Calculations on triclinic TiRhPtPd [P$\bar{1}$] with r2SCAN meta-GGA yield a density of states within about 0.4 eV of the Fermi level of 0.619 states/eV per atom, a shear modulus (Hill average) of 114.0 GPa, a Young's modulus (Hill average) of 294.6 GPa, a Poisson's ratio (Hill average) of 0.293, a longitudinal speed of sound in a polycrystal of 5.489 km/s and a transverse speed of sound in a polycrystal of 2.971 km/s.
With DFT (PBEsol), we obtain for neutral Cu on the Al site in cubic Cu$_{7}$Al [Fm$\bar{3}$m] (32 atoms/cell) a density of states within about 0.4 eV of the Fermi level of 0.297 states/eV per atom.
Calculations on a substitutional Hf impurity at the Zr site in orthorhombic Zr$_{2}$AuB$_{2}$ [Cmmm] (1 of 12 replaced) with DFT (PBEsol) yield a density of states within about 0.4 eV of the Fermi level of 0.473 states/eV per atom.
With vdW-DF3-opt2, we obtain for orthorhombic SrAg$_{2}$Al$_{5}$ [Immm] a density of states within about 0.4 eV of the Fermi level of 0.306 states/eV per atom.